Computed values

At the RPBE//r2SCAN+rVV10 level, the reaction O-H* + SiH(NMe2)3 → O-SiH(NMe2)2* + HNMe2 (first ligand exchange) on hydroxylated alpha-Al2O3(0001) (5.1 terminal and 5.1 bridging OH per nm²) (1.37 nm² cell) (remark: not checked against measurements) shows an adsorption energy before reaction (negative if bound) of 0.55 eV, an energy of reaction between isolated reactants and isolated products of -0.55 eV, a reaction energy from separated reactants to separated products, best site found of -0.27 eV, a reaction energy from separated reactants to adsorbed products, before desorption of -0.18 eV and a product desorption energy of -0.37 eV.
According to HSE06 on r2SCAN geometries, an O atom (bonded to 2 In and 1 Ga; 2.77 Å from the defect) at an O vacancy (charge +2; the missing O was bonded to 1 In and 2 Ga; nearest metals Ga at 1.7 Å, In at 2.3 Å, Ga at 2.9 Å, Ga at 3.0 Å and In at 3.5 Å) in amorphous 3:2:1 indium-gallium-zinc oxide (remark: such values missed their lab check; a learned potential made the glass; the sign means little, as η is near 1) has an oxygen-17 quadrupolar coupling C_Q of -3.15 MHz.
According to DFT-HSE06, Ni on Si's site near the interface of pseudomorphic Si0.75Ge0.25 on Si(001) (1.9 Å into the Si from interface 1, at a site bonded to 4 Si) (remark: one site in one model) has a spin-only total magnetic moment of the supercell, charge state +2 of 0.00 Bohr magnetons, a d_min of the Ni atom (bond to Si, q = +2) of 2.278 Å and a q_IAO(Ni), charge state +2 of 0.34 e.
According to HISS, the O-site Cl dopant in amorphous InGaZnO (In/Ga/Zn = 2/2/1) (at an O site originally bonded to Ga at 1.93 Å, In at 2.09 Å, Zn at 2.15 Å, In at 2.15 Å) (remark: a learned potential made the glass; not checked against measurements; one site in one model; one of its charges may have a lower form; includes a lasting rearrangement of the glass) has a (+/−) transition level below the conduction band of -0.27 eV.